Simulation summary

When C₆H₁₂N₂PdS₄ in P-1 ((100) biaxial strain, ε = -1%) is calculated with DSH, the calculated smallest direct gap is 5.023 eV.
When KLiSO₄ in I-4 is calculated with PBEsol (remark: doubtful), the hole mass (harmonic mean over directions) is 7.516 m_e.
We ran HSE06 on CuGe2As3 in Cc and found that its calculated smallest direct gap is 0.159 eV.
We ran BEEF-vdW on SnCo₂Zr₂ in P4/mbm (uniaxially strained by +1.5% along [001]) and found that its volume is 17.2 Å³/atom.